First-principles data

Compound	Case	Method	Remark	Result
clean (10-10) facet of AlN	ordered monolayer of the carboxylic acid C12H25NO2 (R-COOH → RCOO* + H*, R = 11-aminoundecyl, H* on a surface anion), coverage 4.32 molecules nm⁻², 2 per surface cell	BEEF-vdW on rev-vdW-DF2 geometries	not checked against measurements	reaction energy per molecule (from the uncoated surface and the gas, negative if favourable) -4.52 eV
bare Au(111)	ordered monolayer of the phosphonic acid C11H25O4P (R-PO(OH)2 → RPO3H* + ½ H2, R = 11-hydroxyundecyl), 3.92 molecules per nm², 2 per cell	optB88-vdW on rev-vdW-DF2 geometries	not checked against measurements; without the herringbone reconstruction	reaction energy per molecule (from the uncoated surface and the gas, negative if favourable) -1.79 eV
clean Pt(111)	ordered monolayer of the carboxylic acid C12H25NO2 (R-COOH → RCOO* + ½ H2, R = 11-aminoundecyl), coverage 4.28 molecules nm⁻², 2 per surface cell	rev-vdW-DF2	not checked against measurements	reaction energy per molecule (from the uncoated surface and the gas, negative if favourable) -1.19 eV; reaction energy per area (from the uncoated surface and the gas, negative if favourable) -5.1 eV/nm²; work function of the uncoated surface 5.98 eV
adsorbate-free wurtzite-structure ZnO(10-10)	ordered monolayer of the sulfonic acid C18H38O3S (R-SO3H → RSO3* + H*, R = octadecyl, H* on a surface anion), coverage 2.98 molecules nm⁻², 1 per surface cell	r2SCAN+rVV10 on rev-vdW-DF2 geometries	not checked against measurements	reaction energy per molecule (from the uncoated surface and the gas, negative if favourable) -4.33 eV
bare RuAl(110)	ordered monolayer of the thiol C11H24OS (R-SH → RS* + ½ H2, R = 11-hydroxyundecyl), 3.99 molecules per nm², 1 per cell	optB88-vdW on rev-vdW-DF2 geometries	not checked against measurements; r2SCAN+rVV10's magnetism here may be an artefact	reaction energy per molecule (from the uncoated surface and the gas, negative if favourable) -3.43 eV